Simulation summary

ωB97M-V//ωB97X-D3(BJ) predicts that gaseous Al(vinyl)Cl (name: chloro(vinyl)aluminium) has an aluminum 3s content of the orbital vacated by vertical electron removal of 36 %, an aluminum 3p content of the orbital vacated by vertical electron removal of 32 %, a carbon 2p content of the orbital vacated by vertical electron removal of 10 %, a chlorine 3p content of the orbital vacated by vertical electron removal of 10 %, a contribution from outside the free atoms' occupied shells to the orbital emptied by vertical ionisation of 7 % and a r.m.s. radius of the orbital that loses an electron on vertical ionisation of 1.8 Å.